The etch step (*O)2SiF2 + CF2(g) → (*O)SiF2-CF2-*O (CF2 inserting into the Si-O back bond) on non-crystalline SiO2 bearing 4.1 fluorine atoms per nm² (at a site with one Si that starts bonded to F at 1.56, F at 1.58, O at 1.60 and O at 1.61 Å, whose 1.61 Å bond breaks, 1.45 nm² cell) was studied in HSE06-D3(BJ)//r2SCAN+rVV10 with a CCSD(T) cluster correction (remark: not checked against measurements; one patch of a glass that a learned potential made; one site of one small amorphous model; the surface is metastable, as it has a lower form), where its binding energy of the reactant to the surface (negative if bound) equals -0.19 eV and its ΔE (separated reactants → product) equals -0.37 eV. The reaction Si-H* + SiHCl3 → Si-SiHCl2* + HCl (ligand exchange on a hydrogen-ended surface) on 2×1-reconstructed Si(100) with each dimer atom terminated by one H (1.18 nm² cell) was studied in ωB97M-V//r2SCAN+rVV10 (remark: not checked against measurements), where its binding energy before reaction (negative if bound) equals -0.36 eV, its reaction energy after desorption of the gaseous product, relative to the separated reactants equals 0.55 eV, its E_rxn with the gaseous product still adsorbed, relative to the separated reactants equals 0.36 eV and its E_des of the gaseous product equals 0.19 eV.